| formula | symmetry | functional | formation energy per atom [eV atom⁻¹] |
|---|---|---|---|
| Cu16Hg7ZnGe8S32 | Cm | r²SCANh | -0.4 |
| Hf3Ni4As4 | Pm | DFT-r2SCAN | -0.8 |
| Cu3Au-type ScIr3 | - | DFT-r2SCAN | -0.7 |
| La2Ni4CuGe3 | P-4m2 | DFT-r2SCAN | -0.6 |